Computed values

LAK on r2SCAN geometries run on InGaZnO4 (amorphous, low density, 4.75 g/cm³), In atom (with a share of the trapped electrons; neighbours O at 2.06, 2.13 and 2.22 Å; nearest metal Zn at 2.92 Å; 5.11 Å from the defect) at interstitial H (charge -1; as a hydroxyl; nearest metals Zn at 2.3 Å, In at 2.6 Å, In at 2.7 Å, In at 2.8 Å and Ga at 2.9 Å) (remark: such values missed their lab check, which had only other elements; a learned potential made the glass; metals trap two of the electrons, and in HSE06 such forms are almost never as stable as charge +1; includes a lasting rearrangement of the glass) finished: C_Q(¹¹⁵In) = 253 MHz, quadrupolar asymmetry parameter ηQ = 0.77